{"formula": "AgCdCuSiTe4", "sg": "I-4", "case": "Li_Cd defect, in the growth that favours it most", "xc": "r2SCAN+rVV10 with HSE06 band edges", "formation energy (charge 0, Fermi level at VBM) [eV]": 0.48, "formation energy (charge -1, Fermi level at VBM) [eV]": 0.52}